Computed values

rev-vdW-DF2 gives WO₃ (No. 11) a directionally averaged hole effective mass (harmonic mean) of 1.754 m₀.
HLE16 gives AlNbO₄ (No. 15) (remark: doubtful) a directionally averaged hole effective mass (harmonic mean) of 1.421 m₀.
DFT-r2SCAN predicts that ZnHg₃V₄O₁₄ (No. 5) (remark: doubtful) has a directionally averaged hole effective mass (harmonic mean) of 3.048 m₀.
HSE06+D3(BJ) predicts that a sheet of YBr3 (R-3) (1 layer) (remark: doubtful) has a directionally averaged hole effective mass (harmonic mean) of 1.347 m₀.